{"formula": "BaHfSe3", "sg": "Cmcm", "case": "(001) surface, 13.0 Å film", "xc": "r2SCAN", "γ_surf [J m-2]": 0.4}
{"formula": "CuAl2Se4", "sg": "I-42m", "case": "(101) surface, 14.3 Å film", "xc": "r2SCAN+SOC", "remark": "doubtful: it includes the strain energy of another functional's geometry", "γ_surf [J m-2]": 0.6}
{"formula": "Mg3Zr2 intermetallic", "sg": "R-3m", "case": "(10-11) surface plane, 11.0 Å thick", "xc": "EAM (force field)", "γ_surf [J m-2]": 1.0}
{"formula": "PdAg2 intermetallic", "sg": "I4/mmm", "case": "(001) surface plane, 11.8 Å thick", "xc": "r2SCAN", "γ_surf [J m-2]": 1.1}
{"formula": "Sc5Ru4Rh intermetallic", "sg": "P4/mmm", "case": "(110) surface plane, 9.0 Å thick", "xc": "PBEsol", "γ_surf [J m-2]": 2.1}
{"formula": "K4BeP2 (potassium beryllium phosphide)", "sg": "R-3m", "case": "(11-20) surface plane, 11.0 Å thick", "xc": "PBEsol", "γ_surf [J m-2]": 0.3}
{"formula": "Pd6Ge2S(10-10) surface", "sg": "P-62m", "case": "17.9 Å thick", "xc": "HSE06", "remark": "doubtful: it includes the strain energy of another functional's geometry", "γ_surf [J m-2]": 1.3}
{"formula": "CsTiSeS2(100) surface", "sg": "P-1", "case": "16.1 Å thick", "xc": "AM05", "remark": "doubtful: it includes the strain energy of another functional's geometry", "γ_surf [J m-2]": 0.3}
{"formula": "CdZnS2", "sg": "Cm", "case": "(010) surface, 5.9 Å film", "xc": "HSE06", "γ_surf [J m-2]": 0.4}
{"formula": "PdNi2Si4 (palladium nickel silicide)", "sg": "R-3m", "case": "(10-11) surface plane, 12.6 Å thick", "xc": "r2SCAN", "γ_surf [J m-2]": 1.5}
{"formula": "Co3Zn intermetallic", "sg": "P-6m2", "case": "(11-20) surface plane, 5.0 Å thick", "xc": "PBEsol", "γ_surf [J m-2]": 2.4}
{"formula": "FeCo5 intermetallic", "sg": "P-62m", "case": "(10-10) surface plane, 11.1 Å thick", "xc": "MACE-MPA-0 (machine-learned potential)", "γ_surf [J m-2]": 2.6}
{"formula": "Y5CuGa4 intermetallic", "sg": "P4/mmm", "case": "(101) surface plane, 10.2 Å thick", "xc": "PBEsol", "γ_surf [J m-2]": 1.4}
{"formula": "Rb2HgO2 (rubidium mercury oxide)", "sg": "I4/mmm", "case": "(110) surface plane, 11.6 Å thick", "xc": "r2SCAN", "γ_surf [J m-2]": 0.2}
{"formula": "In2GaPSb2(11-20) surface", "sg": "P3m1", "case": "6.5 Å thick", "xc": "WC", "remark": "doubtful: it includes the strain energy of another functional's geometry", "γ_surf [J m-2]": 0.5}
{"formula": "Sc5SeS5", "sg": "C2/m", "case": "(100) surface, 5.5 Å film", "xc": "HSE06", "remark": "doubtful: it includes the strain energy of another functional's geometry", "γ_surf [J m-2]": 1.6}
{"formula": "CaNi2SiAs(100) surface", "sg": "I4mm", "case": "7.9 Å thick", "xc": "r2SCAN+rVV10", "remark": "doubtful: it includes the strain energy of another functional's geometry", "γ_surf [J m-2]": 1.5}
{"formula": "Sc3Ir2Zn", "sg": "P4/mmm", "case": "(110) surface, 9.0 Å film", "xc": "PBEsol", "γ_surf [J m-2]": 1.7}
{"formula": "Ca2MgCu4", "sg": "I4/mcm", "case": "(101) surface, 9.0 Å film", "xc": "PBEsol", "γ_surf [J m-2]": 1.0}
{"formula": "BeZn2Se2Te", "sg": "P3m1", "case": "(11-20) surface, 4.0 Å film", "xc": "r2SCAN+D3(BJ)", "γ_surf [J m-2]": 0.5}
{"formula": "CaPdBN", "sg": "P4/nmm", "case": "(100) surface, 16.8 Å film", "xc": "PET-MAD-S 1.6 (machine-learned potential)", "γ_surf [J m-2]": 1.3}
{"formula": "InSbSnS(11-20) surface", "sg": "R3m", "case": "4.8 Å thick", "xc": "LDA", "remark": "doubtful: it includes the strain energy of another functional's geometry", "γ_surf [J m-2]": 0.4}
{"formula": "InGa4NAs4", "sg": "R3m", "case": "(11-20) surface, 7.8 Å film", "xc": "r2SCAN", "γ_surf [J m-2]": 0.6}
{"formula": "RhCoZnAl intermetallic", "sg": "F-43m", "case": "(110) surface plane, 10.3 Å thick", "xc": "SevenNet-l3i5 (machine-learned potential)", "γ_surf [J m-2]": 1.7}
{"formula": "thallium(I) hexafluoroantimonate (TlSbF6)", "sg": "C2/m", "case": "(100) surface plane, 11.4 Å thick", "xc": "PBEsol", "γ_surf [J m-2]": 0.1}
{"formula": "Zr3Co2Cu3 intermetallic", "sg": "P-62m", "case": "(10-10) surface plane, 11.3 Å thick", "xc": "PBEsol", "γ_surf [J m-2]": 2.3}
{"formula": "MgPbSSe(11-20) surface", "sg": "P-6m2", "case": "5.9 Å thick", "xc": "PBEsol", "γ_surf [J m-2]": 0.6}
{"formula": "Sc6ZnSe5", "sg": "C2/m", "case": "(010) surface, 17.2 Å film", "xc": "PET-OMat-S (machine-learned potential)", "γ_surf [J m-2]": 0.8}
{"formula": "GeSi6C", "sg": "R3m", "case": "(11-20) surface, 9.2 Å film", "xc": "BLYP", "remark": "doubtful: it includes the strain energy of another functional's geometry", "γ_surf [J m-2]": 1.0}
{"formula": "RbTlCdSe2 (rubidium thallium cadmium selenide)", "sg": "C2/m", "case": "(010) surface plane, 8.8 Å thick", "xc": "HSE06", "remark": "doubtful: it includes the strain energy of another functional's geometry", "γ_surf [J m-2]": 0.3}
{"formula": "Y4CoPd intermetallic", "sg": "C2/c", "case": "(001) surface plane, 7.6 Å thick", "xc": "r2SCAN+rVV10", "γ_surf [J m-2]": 1.2}
{"formula": "Na6AsBi(11-20) surface", "sg": "P-6m2", "case": "5.2 Å thick", "xc": "HSE06", "γ_surf [J m-2]": 0.3}